Computed values

compound & space group & case & theory & highest power factor over relaxation time (900 K) [×10¹⁰ W/(m K² s)] \\
\hline
MoNiP2 & P63/mmc & holes & HSE06 with spin–orbit coupling & 0.40 \\